With rev-vdW-DF2, we obtain for TMA on the clean Re(0001) surface (molecular adsorbate, areal density 0.95 nm⁻²) a shortest Al_ads–Re_surf bond distance of 2.61 angstrom.
With LAK on r2SCAN geometries, we obtain for an O atom (bonded to 1 In, 2 Ga and 1 Zn at 1.83 to 2.24 Å) in amorphous InGaZnO4 of low density (5.53 g/cm³) (defect-free, quenched sample 2) (remark: such values missed their lab check; a learned potential made the glass) a nuclear quadrupole coupling constant C_Q of ¹⁷O of -2.98 MHz.
With DFT (r2SCAN), we obtain for a free-standing (100) nanofilm (thickness 0.61 nm) of ScAl3 [Pm-3m] (3 atomic layers thick, Al-terminated top and bottom, top side covered with 6 ordered O adatoms per nm², current in the [010] direction at 300 K) (remark: not checked against measurements) a ballistic conductance per width G/W at -0.2 eV relative to the Fermi level of 5.22 G₀/nm, a ballistic conductance per width G/W at -0.1 eV relative to the Fermi level of 5.47 G₀/nm, a ballistic conductance per width G/W at +0.1 eV relative to the Fermi level of 3.77 G₀/nm and a ballistic conductance per width G/W at +0.2 eV relative to the Fermi level of 3.60 G₀/nm.
With r2SCAN+rVV10, we obtain for an isolated slab with 8 metal-atom layers built from bulk ferroelectric Pca21 HfO2 in the (011) orientation (polar axis [001], H2O-covered surfaces (2 H2O/37 Å² each)) (remark: not checked against measurements; includes the effect of the field from its faces' net charge) an excess normal force per unit width per face along the 5.22 Å cell edge (positive in tension) of -1.41 N/m, a surface excess stress per side of the slab, at right angles to the 5.22 Å cell axis (negative if compressive) of 0.64 N/m and a magnitude of the shear component of the excess stress per face along the 5.22 Å axis of 0.03 N/m.